Crystal	Space group	System	Method	Equilibrium solubility of the Mg compound in the host phase [%]	Host content of the coexisting rock-salt phase [%]	non-configurational free energy of dissolution of one isolated formula unit [meV]
wurtzite zinc(II) selenide	-	kelvin: 1200	lattice Monte Carlo	69.6	0.0	136
wurtzite zinc(II) sulfide	P6₃mc, hexagonal	kelvin: 1200	lattice Monte Carlo	35.7	0.1	167